First-principles data

We ran r2SCAN molecular dynamics on the recoil ejection of F from the surface of fluorinated monoclinic HfO2(001), with 7.6 bridging F per nm², then modified (added HF: 0.9 per nm²) (kick along the outward normal to the F atom, which has 1 F-Hf bond to the surface and is outermost, 1.06 nm² cell at 0 K, one trajectory after a recoil of 8.155 eV) (remark: the fragment may still share charge with the slab where its flight was stopped) and found that its displacement of F along the outward surface normal after 6.09 fs is 0.54 Å, its displacement of F along the outward surface normal after 12.93 fs is 1.07 Å, its displacement of F along the outward surface normal after 19.37 fs is 1.51 Å, its displacement of F along the outward surface normal after 28.06 fs is 2.04 Å, its displacement of F along the outward surface normal after 37.06 fs is 2.53 Å and its displacement of F along the outward surface normal after 47.56 fs is 3.05 Å.